Computed values

## the reaction SiHCl3* → SiHCl2* + Cl* on Si-terminated C54-TiSi2(111)
RPBE//rev-vdW-DF2 results
remark: an adsorbed state has a lower form, perhaps behind a barrier; a pose with a barely broken bond is lower; a lower path, on which other bonds change too, may exist; the reactant is unbound in this method, so this means little
reaction barrier measured from the adsorbed reactant: 0.99 eV